We ran DFT-r2SCAN on BaFeAl3 (Pm-3m) and found that its interband contribution to ε_2 at 0.5 eV is 12, its interband contribution to ε_2 at 0.75 eV is 5.4, its interband contribution to ε_2 at 1 eV is 13, its interband contribution to ε_2 at 1.25 eV is 14, its interband contribution to ε_2 at 1.5 eV is 10 and its interband contribution to ε_2 at 2 eV is 18. When AuSbAs (No. 198) is calculated with DFT-r2SCAN, the bare Drude plasma energy is 4.62 eV, the lowest volume plasmon energy E_p is 15.99 eV, the opaque-surface solar absorptance α_sol is 39 %, the VLT (10 nm film) is 16 % and the interband ε_2 averaged over 800–2500 nm is 34. We ran r2SCAN+rVV10 shifted to the HSE06 gap on CsMg4Sb2As (P4/mmm) and found that its calculated E_onset − E_g is 0.12 eV, its optical absorption edge at 10 μm⁻¹ (direct transitions only) is 2.88 eV, its direct absorption coefficient at 589 nm is 1.4 per μm and its η_max of an ideal 0.5 μm thick solar cell (direct transitions only) is 24.9 %. We ran r2SCAN+rVV10 on C13H9N7O8S2Zn (No. 15) and found that its S quadrupolar coupling constant C_Q (absolute value) is 28.7 MHz and its highest NQR transition frequency for S is 15.1 MHz. We ran r2SCAN+rVV10 shifted to the HSE06 gap on Al4SnSe7 (Pc) and found that its zero-frequency electronic refractive index is 2.44, its high-frequency dielectric constant ε_∞ is 5.96, its optical constant n at 589 nm is 2.59, its optical anisotropy Δn in the long-wavelength limit is 0.069, its birefringence value (Δn) at λ = 589 nm is 0.104 and its Abbe value is 12. When CaPdAg4 (F-43m) is calculated with DFT-r2SCAN, the average volume per atom is 19 Å3/atom. When ScNiBaS3 (No. 2) is calculated with DFT-r2SCAN, the effective mass m_n* for electrons 2° away from [10−1] is 3.9 m_0, the electron effective mass along a direction 23° from [100] is 4.5 m_0 and the m_e* at 6° from the (010) plane normal is 14 m_0. When AlAg3La6 (No. 11) is calculated with DFT-r2SCAN, the E_form is -0.2 eV atom⁻¹. When Sn3Hf5 (No. 193) is calculated with DFT-r2SCAN, the elastic constant C11 is 206 GPa, the elastic constant C12 is 120 GPa, the elastic constant C13 is 50.7 GPa, the elastic constant C33 is 241 GPa and the elastic constant C44 is 48.2 GPa. When C7H5O2Cl (chlorobenzoic acid) (No. 4) is calculated with r2SCAN+rVV10, the average net Bader charge per C atom is 0.23 e, the average net Bader charge per H atom is 0.21 e, the average net Bader charge per O atom is -1.20 e and the average net Bader charge per Cl atom is -0.26 e. When Pd2NiNb (No. 59) is calculated with DFT-r2SCAN, the calculated band gap is 0.0 eV. When Pt3MnLa2As4 (No. 115) is calculated with DFT-r2SCAN, the NN Pt–As separation is 2.51 Å, the NN Mn–As separation is 2.59 Å and the NN La–As separation is 3.31 Å.